Simulation summary

Q: What does r2SCAN, of the electrons alone give for orthorhombic HgBrF in Pmmn, No. 59?
A: The birefringence δ is 0.504 and the refractive index is 2.006.

Q: What does PBEsol give for NaHo3Ni4B16 in I-4m2?
A: The shear elastic modulus is 136 GPa and the elastic modulus is 328 GPa.

Q: What does r2SCAN+rVV10 give for Rb3H2(OH) in Cmc21?
A: The enthalpy of formation is -0.76 eV per atom.

Q: What does r2SCAN+D4 give for monoclinic ordered W0.5Mo0.5O3 in Pm, No. 6?
A: The lowest optic-mode frequency ω_opt,min is 85 1/cm, the wavenumber of the highest vibrational mode at the Brillouin zone center with TO–LO splitting is 1071 1/cm and the total width of the hyperbolic bands is 713 1/cm.

Task: estimate the PBEsol result for Heusler InAu2Lu.
Answer: resistivity of a square wire of width 8 nm at 300 K 27.3 μΩ-cm

Q: What does r2SCAN+rVV10 give for rhombohedral ordered MnSe0.8S0.2 in R-3m, No. 166?
A: The V/N is 19.1 Å³/atom.

Q: What does r2SCAN+rVV10 give for hexagonal cesium hydride in P6_3/mmc, No. 194?
A: The density ρ is 3.69 g/cc, the ΔE vs. competing phases is 8 meV/atom and the cohesive energy (E_coh) is 1.85 eV per atom.
Experiment gives CsH (Fm-3m) a density of 3.4 g/cm³ (298 K) and a cohesive energy of 82 kcal/mol (atomization energy per formula unit).

Task: estimate the perturbation theory (r2SCAN) result for trigonal CoLiSeS in P3m1, No. 156 (temperature: 300, bands: hse06, carriers: holes, doping: 19).
Answer: high-frequency dielectric constant ε_∞ used in the AMSET calculation 12.9